r2SCAN predicts that La₂PN (No. 13) has a high-frequency edge of the phonon DOS of 451 cm⁻¹, a highest zone-center longitudinal optical phonon frequency of 438 cm⁻¹, a centroid of the phonon DOS of 197 cm⁻¹, a Θ_D from the first moment of the phonon DOS of 378 K, a width of the largest phonon bandgap of 0 cm⁻¹ and a zero-point vibrational energy (ZPVE) of 36.6 meV per atom.